Relaxed structures from a DFT study of the reaction CH4(g) + H* → CH3* + H2(g) (exchange with a surface group; the two bonds swap partners) at a surface Si atom on H-covered 4H-SiC(11-20)

They can include metastable forms, forms that only their symmetry keeps from distorting, and reference structures, such as a clean host or a free molecule. Many lattices were held, and may come from another functional. Learned potentials proposed many of the starting structures, and made any amorphous part.

A slab (41 C, 36 H and 40 Si atoms), relaxed in r2SCAN+rVV10 with the first 32 atoms held:
117
Lattice="10.6518 0 0 0 10.0684 0 0 0 25" pbc="T T F"
H 0.185 2.021 6
H 5.511 2.021 6
H 3.736 4.538 6
H 9.062 4.538 6
H 1.59 7.055 6
H 6.916 7.055 6
H 3.365 9.572 6
H 8.691 9.572 6
H 3.172 2.25 6.335
H 8.498 2.25 6.335
H 1.397 4.767 6.335
H 6.723 4.767 6.335
H 3.929 7.284 6.335
H 9.255 7.284 6.335
H 0.379 9.801 6.335
H 5.704 9.801 6.335
Si 2.663 0 7.217
Si 7.989 0 7.217
C 2.663 1.89 7.217
C 7.989 1.89 7.217
Si 0.888 2.517 7.217
Si 6.213 2.517 7.217
C 0.888 4.407 7.217
C 6.213 4.407 7.217
Si 4.438 5.034 7.217
Si 9.764 5.034 7.217
C 4.438 6.924 7.217
C 9.764 6.924 7.217
Si 0.888 7.551 7.217
Si 6.213 7.551 7.217
C 0.888 9.441 7.217
C 6.213 9.441 7.217
Si 5.317 0.004 8.737
Si 10.643 0.005 8.738
C 5.324 1.895 8.742
C 10.65 1.896 8.743
Si 3.554 2.522 8.738
Si 8.88 2.522 8.738
C 3.555 4.403 8.745
C 8.881 4.403 8.744
Si 1.785 5.039 8.738
Si 7.11 5.039 8.738
C 1.777 6.93 8.742
C 7.103 6.93 8.742
Si 3.546 7.556 8.738
Si 8.872 7.556 8.738
C 3.546 9.437 8.744
C 8.872 9.437 8.745
Si 2.657 0.004 10.277
Si 7.983 0.004 10.277
C 2.662 1.897 10.273
C 7.988 1.897 10.273
Si 0.89 2.521 10.277
Si 6.215 2.521 10.275
C 0.892 4.408 10.273
C 6.218 4.408 10.272
Si 4.443 5.038 10.277
Si 9.769 5.039 10.277
C 4.438 6.931 10.274
C 9.764 6.931 10.273
Si 0.885 7.555 10.276
Si 6.211 7.555 10.277
C 0.883 9.442 10.272
C 6.209 9.442 10.272
Si 5.318 0.005 11.807
Si 10.644 0.005 11.808
C 5.322 1.894 11.808
C 10.647 1.894 11.812
Si 3.554 2.525 11.807
Si 8.879 2.526 11.808
C 3.552 4.407 11.814
C 8.877 4.407 11.814
Si 1.782 5.039 11.809
Si 7.107 5.038 11.809
C 1.779 6.928 11.812
C 7.105 6.927 11.812
Si 3.547 7.559 11.808
Si 8.872 7.56 11.808
C 3.548 9.441 11.814
C 8.874 9.441 11.814
Si 2.656 0.018 13.336
Si 7.982 0.018 13.336
C 2.644 1.89 13.315
C 7.968 1.89 13.315
Si 0.891 2.528 13.333
Si 6.215 2.526 13.33
C 0.862 4.39 13.31
C 6.188 4.388 13.309
Si 4.445 5.051 13.337
Si 9.769 5.051 13.337
C 4.457 6.923 13.316
C 9.783 6.924 13.315
Si 0.883 7.562 13.332
Si 6.209 7.561 13.333
C 0.912 9.424 13.309
C 6.238 9.423 13.309
H 3.153 2.259 14.215
H 8.477 2.263 14.214
H 1.377 4.735 14.219
H 6.704 4.732 14.218
H 3.949 7.294 14.216
H 9.275 7.295 14.215
H 0.397 9.769 14.217
H 5.722 9.769 14.217
H 5.516 2.046 14.558
H 0.203 2.058 14.573
H 3.759 4.586 14.578
H 9.083 4.587 14.577
H 1.571 7.092 14.572
H 6.896 7.09 14.573
H 3.341 9.621 14.577
H 8.667 9.622 14.578
H 5.815 3.832 16.544
H 7.295 2.847 16.565
H 7.405 4.617 16.717
C 6.813 3.737 16.97
H 6.741 3.648 18.053

A slab (41 C, 36 H and 40 Si atoms), relaxed in r2SCAN+rVV10 with the first 32 atoms held:
117
Lattice="10.6518 0 0 0 10.0684 0 0 0 25" pbc="T T F"
H 0.185 2.021 6
H 5.511 2.021 6
H 3.736 4.538 6
H 9.062 4.538 6
H 1.59 7.055 6
H 6.916 7.055 6
H 3.365 9.572 6
H 8.691 9.572 6
H 3.172 2.25 6.335
H 8.498 2.25 6.335
H 1.397 4.767 6.335
H 6.723 4.767 6.335
H 3.929 7.284 6.335
H 9.255 7.284 6.335
H 0.379 9.801 6.335
H 5.704 9.801 6.335
Si 2.663 0 7.217
Si 7.989 0 7.217
C 2.663 1.89 7.217
C 7.989 1.89 7.217
Si 0.888 2.517 7.217
Si 6.213 2.517 7.217
C 0.888 4.407 7.217
C 6.213 4.407 7.217
Si 4.438 5.034 7.217
Si 9.764 5.034 7.217
C 4.438 6.924 7.217
C 9.764 6.924 7.217
Si 0.888 7.551 7.217
Si 6.213 7.551 7.217
C 0.888 9.441 7.217
C 6.213 9.441 7.217
Si 5.316 0.005 8.737
Si 10.642 0.004 8.737
C 5.323 1.896 8.741
C 10.65 1.895 8.742
Si 3.554 2.523 8.739
Si 8.88 2.522 8.738
C 8.88 4.403 8.744
Si 1.785 5.038 8.739
Si 7.109 5.039 8.738
C 1.777 6.929 8.742
C 7.103 6.93 8.742
Si 3.546 7.555 8.738
Si 8.873 7.556 8.738
C 3.546 9.437 8.743
C 8.872 9.437 8.744
C 3.555 4.403 8.752
Si 2.657 0.006 10.275
Si 7.982 0.004 10.276
C 2.664 1.899 10.275
C 7.987 1.896 10.271
Si 0.891 2.521 10.276
Si 6.214 2.521 10.275
C 0.895 4.407 10.275
C 6.215 4.407 10.272
Si 4.441 5.037 10.295
Si 9.772 5.038 10.275
C 4.438 6.929 10.272
C 9.766 6.93 10.272
Si 0.886 7.554 10.275
Si 6.211 7.555 10.275
C 0.884 9.441 10.271
C 6.208 9.442 10.271
Si 5.317 0.006 11.806
Si 10.642 0.002 11.804
C 5.321 1.895 11.811
C 10.645 1.89 11.809
Si 3.554 2.527 11.813
Si 8.879 2.525 11.803
C 8.877 4.406 11.806
Si 1.782 5.037 11.816
Si 7.109 5.038 11.803
C 1.779 6.926 11.812
C 7.107 6.928 11.808
Si 3.549 7.56 11.803
Si 8.873 7.558 11.806
C 3.548 9.44 11.809
C 8.874 9.44 11.812
C 3.553 4.408 11.854
Si 2.65 0.008 13.328
Si 7.983 0.02 13.335
C 2.634 1.876 13.307
C 7.972 1.891 13.312
Si 0.885 2.521 13.329
Si 6.222 2.531 13.326
C 0.848 4.382 13.306
C 6.199 4.392 13.303
Si 9.759 5.046 13.332
C 4.464 6.936 13.303
C 9.78 6.919 13.315
Si 0.88 7.557 13.328
Si 6.212 7.566 13.324
C 0.907 9.416 13.305
C 6.241 9.428 13.306
Si 4.456 5.065 13.39
H 3.143 2.226 14.21
H 8.479 2.264 14.212
H 1.35 4.726 14.219
H 6.731 4.728 14.206
H 3.962 7.318 14.202
H 9.274 7.291 14.215
H 0.393 9.763 14.213
H 5.724 9.769 14.215
H 0.202 2.05 14.572
H 5.536 2.053 14.564
H 9.068 4.582 14.568
H 1.567 7.093 14.571
H 6.893 7.094 14.568
H 3.337 9.62 14.572
H 8.668 9.624 14.576
C 3.834 4.689 15.125
H 3.736 3.636 15.388
H 2.904 5.206 15.373
H 4.61 5.108 15.78
H 0.397 5.612 16.524
H 0.41 4.967 16.897

A slab (41 C, 36 H and 40 Si atoms), relaxed in r2SCAN+rVV10 with the first 32 atoms held:
117
Lattice="10.6518 0 0 0 10.0684 0 0 0 25" pbc="T T F"
H 0.185 2.021 6
H 5.511 2.021 6
H 3.736 4.538 6
H 9.062 4.538 6
H 1.59 7.055 6
H 6.916 7.055 6
H 3.365 9.572 6
H 8.691 9.572 6
H 3.172 2.25 6.335
H 8.498 2.25 6.335
H 1.397 4.767 6.335
H 6.723 4.767 6.335
H 3.929 7.284 6.335
H 9.255 7.284 6.335
H 0.379 9.801 6.335
H 5.704 9.801 6.335
Si 2.663 0 7.217
Si 7.989 0 7.217
C 2.663 1.89 7.217
C 7.989 1.89 7.217
Si 0.888 2.517 7.217
Si 6.213 2.517 7.217
C 0.888 4.407 7.217
C 6.213 4.407 7.217
Si 4.438 5.034 7.217
Si 9.764 5.034 7.217
C 4.438 6.924 7.217
C 9.764 6.924 7.217
Si 0.888 7.551 7.217
Si 6.213 7.551 7.217
C 0.888 9.441 7.217
C 6.213 9.441 7.217
Si 5.317 0.005 8.738
Si 10.643 0.004 8.738
C 5.324 1.896 8.742
C 10.65 1.896 8.742
Si 3.554 2.522 8.738
Si 8.88 2.522 8.738
C 3.555 4.403 8.745
C 8.88 4.403 8.745
Si 1.784 5.039 8.738
Si 7.11 5.039 8.738
C 1.777 6.93 8.742
C 7.102 6.93 8.743
Si 3.547 7.556 8.738
Si 8.872 7.556 8.738
C 3.546 9.437 8.744
C 8.872 9.437 8.745
Si 2.657 0.004 10.277
Si 7.983 0.005 10.277
C 2.663 1.897 10.272
C 7.989 1.897 10.273
Si 0.89 2.521 10.276
Si 6.215 2.521 10.276
C 0.892 4.408 10.273
C 6.218 4.408 10.273
Si 4.443 5.038 10.278
Si 9.769 5.039 10.277
C 4.438 6.931 10.274
C 9.764 6.931 10.273
Si 0.885 7.555 10.276
Si 6.211 7.556 10.277
C 0.883 9.442 10.272
C 6.209 9.442 10.272
Si 5.318 0.005 11.807
Si 10.644 0.006 11.807
C 5.322 1.894 11.812
C 10.648 1.894 11.81
Si 3.554 2.525 11.807
Si 8.88 2.526 11.807
C 3.552 4.407 11.814
C 8.878 4.407 11.814
Si 1.782 5.039 11.809
Si 7.108 5.039 11.809
C 1.779 6.928 11.812
C 7.104 6.928 11.813
Si 3.547 7.559 11.808
Si 8.872 7.56 11.808
C 3.549 9.44 11.813
C 8.874 9.441 11.814
Si 2.657 0.018 13.336
Si 7.982 0.018 13.337
C 2.643 1.89 13.313
C 7.969 1.89 13.315
Si 0.892 2.526 13.331
Si 6.217 2.527 13.333
C 0.863 4.389 13.311
C 6.187 4.389 13.31
Si 4.443 5.05 13.338
Si 9.77 5.052 13.337
C 4.456 6.923 13.316
C 9.783 6.924 13.315
Si 0.883 7.562 13.332
Si 6.208 7.562 13.333
C 0.913 9.425 13.309
C 6.238 9.424 13.309
H 3.15 2.259 14.214
H 8.478 2.26 14.215
H 1.379 4.734 14.219
H 6.702 4.735 14.219
H 3.949 7.294 14.217
H 9.274 7.295 14.215
H 0.396 9.771 14.217
H 5.722 9.77 14.218
H 0.197 2.054 14.564
H 5.528 2.058 14.572
H 3.757 4.584 14.578
H 9.084 4.587 14.577
H 1.571 7.093 14.572
H 6.897 7.092 14.572
H 3.345 9.621 14.575
H 8.668 9.622 14.577
H 2.039 1.223 16.437
H 2.109 2.999 16.513
H 3.595 2.039 16.723
C 2.523 2.075 16.917
H 2.344 2.036 17.991

A slab (41 C, 36 H and 40 Si atoms), relaxed in r2SCAN+rVV10 with the first 32 atoms held:
117
Lattice="10.6518 0 0 0 10.0684 0 0 0 25" pbc="T T F"
H 0.185 2.021 6
H 5.511 2.021 6
H 3.736 4.538 6
H 9.062 4.538 6
H 1.59 7.055 6
H 6.916 7.055 6
H 3.365 9.572 6
H 8.691 9.572 6
H 3.172 2.25 6.335
H 8.498 2.25 6.335
H 1.397 4.767 6.335
H 6.723 4.767 6.335
H 3.929 7.284 6.335
H 9.255 7.284 6.335
H 0.379 9.801 6.335
H 5.704 9.801 6.335
Si 2.663 0 7.217
Si 7.989 0 7.217
C 2.663 1.89 7.217
C 7.989 1.89 7.217
Si 0.888 2.517 7.217
Si 6.213 2.517 7.217
C 0.888 4.407 7.217
C 6.213 4.407 7.217
Si 4.438 5.034 7.217
Si 9.764 5.034 7.217
C 4.438 6.924 7.217
C 9.764 6.924 7.217
Si 0.888 7.551 7.217
Si 6.213 7.551 7.217
C 0.888 9.441 7.217
C 6.213 9.441 7.217
Si 5.317 0.004 8.738
Si 10.643 0.005 8.738
C 5.324 1.895 8.742
C 10.65 1.896 8.743
Si 3.554 2.522 8.738
Si 8.881 2.522 8.738
C 3.555 4.403 8.744
C 8.88 4.403 8.745
Si 1.784 5.039 8.738
Si 7.11 5.039 8.738
C 1.777 6.93 8.742
C 7.103 6.93 8.743
Si 3.547 7.556 8.738
Si 8.872 7.556 8.738
C 3.546 9.437 8.744
C 8.872 9.437 8.745
Si 2.657 0.004 10.277
Si 7.983 0.005 10.277
C 2.663 1.896 10.273
C 7.989 1.897 10.273
Si 0.89 2.521 10.276
Si 6.216 2.521 10.276
C 0.892 4.408 10.273
C 6.218 4.408 10.273
Si 4.443 5.038 10.277
Si 9.769 5.039 10.278
C 4.438 6.93 10.274
C 9.764 6.931 10.273
Si 0.885 7.555 10.277
Si 6.211 7.555 10.277
C 0.883 9.442 10.272
C 6.209 9.442 10.272
Si 5.318 0.004 11.807
Si 10.644 0.005 11.807
C 5.323 1.893 11.81
C 10.648 1.894 11.812
Si 3.555 2.525 11.807
Si 8.881 2.526 11.808
C 3.552 4.406 11.813
C 8.877 4.407 11.815
Si 1.782 5.039 11.809
Si 7.108 5.039 11.81
C 1.779 6.928 11.812
C 7.104 6.928 11.813
Si 3.547 7.559 11.808
Si 8.872 7.56 11.808
C 3.549 9.44 11.813
C 8.874 9.441 11.814
Si 2.656 0.017 13.336
Si 7.982 0.018 13.337
C 2.645 1.889 13.315
C 7.97 1.89 13.315
Si 0.893 2.527 13.332
Si 6.218 2.524 13.332
C 0.862 4.389 13.31
C 6.186 4.387 13.312
Si 4.442 5.051 13.337
Si 9.77 5.052 13.337
C 4.457 6.923 13.316
C 9.783 6.924 13.315
Si 0.883 7.562 13.332
Si 6.208 7.561 13.333
C 0.912 9.424 13.308
C 6.238 9.424 13.31
H 3.154 2.26 14.215
H 8.478 2.261 14.216
H 1.377 4.735 14.219
H 6.703 4.733 14.219
H 3.949 7.292 14.217
H 9.274 7.295 14.215
H 0.396 9.77 14.216
H 5.723 9.77 14.218
H 5.529 2.046 14.565
H 0.206 2.056 14.572
H 3.75 4.587 14.573
H 9.084 4.587 14.578
H 1.571 7.093 14.572
H 6.895 7.091 14.574
H 3.342 9.617 14.575
H 8.667 9.622 14.578
H 4.205 2.73 16.689
H 5.454 3.992 16.653
C 4.88 3.328 17.3
H 5.558 2.67 17.842
H 4.301 3.921 18.009
